Simulation summary

r2SCAN gives stannite CuZn2InS4 (I-42m) a vertical energy gap from the conduction band edge to the next band up of 1.57 eV, a minimum VB1–VB2 splitting over states near the VBM of 0.00 eV, a minimum eigenvalue of the hole effective-mass tensor of 0.99 mₑ, a mh* along the heaviest direction of 1.26 mₑ, an abs(Ev↑ − Ev↓) of 0.00 eV and a vertical energy spacing from the valence band edge to the next band below of 0.00 eV.
r2SCAN gives orthorhombic NbFeBe (Imma) a magnetic moment per atom of 0.00 μB per atom.
the study of adsorption in HSE06 (starting from r2SCAN's structures) predicts that the (110) surface of Nb3Mo (P4/mmm) has a ΔE_O* (HSE06) of -2.345 eV.
r2SCAN+U predicts that triclinic Fe7In(PO4)8 (P1) (remark: the magnetic order is undecided) has a largest atomic magnetic moment of 3.86 μB, a net magnetization of 0.08 T and a ferromagnetic stabilization energy relative to the lowest competing magnetic order of -14 meV per magnetic atom.
HSE06 predicts that In2AlP3 (I-4m2) has a calculated smallest direct band-gap energy Eg,dir of 2.12 eV, a calculated band gap in the presence of spin-orbit coupling of 2.08 eV, a ρ of 4.06 g/cm³ and an energy above the lowest-energy combination of other phases of 16 meV per atom.
r2SCAN+U predicts that tetragonal ZrWO4 (I4_1/amd) has a ρ of 8.87 g/cm³ and an energy above the lowest-energy combination of other phases of 42 meV per atom.
r2SCAN+rVV10 gives the tetragonal CaB2C2(001) surface (I4/mcm) a surface energy of 1.57 J/m2.
r2SCAN+rVV10 predicts that monoclinic Mg2P2Se6 (C2/m) has a bulk modulus of 28 GPa.